According to rev-vdW-DF2, H2 adsorbed on a Ru(10-15) slab already carrying 2.4 Me-amd per nm² (1.69 nm² cell, Me-amd: N,N'-dimethylacetamidinate) (remark: an adsorbed state may be short-lived; it may split as it lands) has a nearest-neighbour H_ads–Ru_surf distance of 1.71 angstrom and a d(H–H) in the adsorbate of 0.98 angstrom.